{"compound": "Ru₃Si₂", "space_group": "#187", "method": "PET-OMat-S (machine-learned potential)", "bulk modulus B_0 [GPa]": 218}
{"compound": "GeSi2", "space_group": "Cm", "system": "-0.75% uniaxial strain along [001]", "method": "Tersoff (force field)", "strain energy [meV per atom]": 0.474, "uniaxial tensile stress (negative in compression) [GPa]": -0.969}